N3Sc2Zr (Immm) by DFT (r2SCAN) → average net Bader charge per Sc atom 1.81 e, average net Bader charge per Zr atom 2.15 e, average net Bader charge per N atom -1.93 e
Fe2Hf3Sc2 (C2/m) by DFT (r2SCAN) → elastic tensor component C44 50.3 GPa, elastic tensor component C55 42.6 GPa, elastic tensor component C66 51.4 GPa, elastic tensor component C15 -9.3 GPa, elastic tensor component C25 3.6 GPa, elastic tensor component C35 1.6 GPa
CoSc2Zn (P4/mmm) by DFT (r2SCAN) → EFG Vzz (Sc) 0.04 ×10²¹ V/m², asymmetry parameter of the electric field gradient at Sc 0.00, Sc quadrupolar coupling constant CQ (absolute value) 0.222 MHz, highest Sc NQR frequency 0.048 MHz, EFG Vzz (Co) 0.63 ×10²¹ V/m², asymmetry parameter of the electric field gradient at Co 0.00
Fr2CeCuCl6 (Fm-3m) by r²SCAN+U → effective mass of electrons 16.00 m_e
AsCuGeHf (P4/nmm) by DFT (r2SCAN) → EFG Vzz (As) 9.40 ×10²¹ V/m², asymmetry parameter of the electric field gradient at As 0.00, As quadrupolar coupling constant CQ (absolute value) 70.7 MHz, highest As NQR frequency 35.3 MHz
NaO9Pu2Rb3 (P-3m1) by DFT (r2SCAN) → in-plane electron effective mass m*ab 2.8 m_e
CNY4 (Imma) by DFT (r2SCAN) → imaginary part of the interband dielectric function at 0.5 eV 23, imaginary part of the interband dielectric function at 0.75 eV 24, imaginary part of the interband dielectric function at 1 eV 13, imaginary part of the interband dielectric function at 1.25 eV 6.4, imaginary part of the interband dielectric function at 1.5 eV 6.0, imaginary part of the interband dielectric function at 2 eV 11
Ag2Ge2Pr (I4/mmm) by DFT (r2SCAN) → average Bader volume of Pr 21.7 Å3, average Bader volume of Ag 19.7 Å3, average Bader volume of Ge 20.7 Å3
Bi2O24P6V3 (P1) by r²SCAN+U shifted to the HSE06 gap → RI at 589 nm (vibration direction 15° from a) 1.97, principal refractive index at 589 nm (42° from b) 2.02, RI at 589 nm (18° from the c axis) 2.18
Ce3Li3NpS8 (R-3m) by DFT (r2SCAN) → spacing between the uppermost valence band and the next one of like spin 0.00 eV, magnitude of the VBM offset between spin channels 1.84 eV
AuGa5Te8 (P-42m) by r²SCAN+rVV10 → average net Bader charge per Au atom -0.30 e, average net Bader charge per Ga atom 0.67 e, average net Bader charge per Te atom -0.38 e
Al3Ba2Ga4In (P-4m2) by DFT (r2SCAN) → interband ε2 averaged over 800–2500 nm 25